Computed values

compound; system; theory; remark; result
InGaZnO4 with an amorphous structure; "O atom (neighbours In at 2.13 Å (which has 5 O), Ga at 2.17 Å (5 O), In at 2.21 Å (5 O), In at 2.25 Å (6 O); 2.35 Å from the defect) at an O vacancy (charge +2; the missing O was bonded to 3 In and 1 Zn; nearest metals In at 2.2 Å, In at 2.4 Å, Zn at 2.5 Å, In at 2.5 Å and Zn at 3.1 Å)"; r²SCAN; "not checked against measurements; a learned potential made the glass; without the cell's charged background, about 0.2 eV higher per unit of positive charge; with the core hole its sign may differ"; "initial-state O 1s core-level binding energy shift relative to the O average in the defect-free film 0.76 eV; change in the atom's initial-state O 1s binding energy on introducing the defect 0.94 eV"
silicon-I; defect pair of Na in an interstitial position and Pt on a lattice site (Na(i)–Pt(Si)), total magnetization (μB): 1 for q = +2, 0 for q = +1; HISS; "the spin is unsure; the pair isn't bound at some charges; the carrier changes its orbital on the way; such barriers missed their lab check, and real ones can be far lower"; "ΔE_b for hole capture, q = +1 (classical, from potential energy curves along the configuration coordinate) 0.01 eV; Marcus barrier for hole capture in charge state +1 0.01 eV"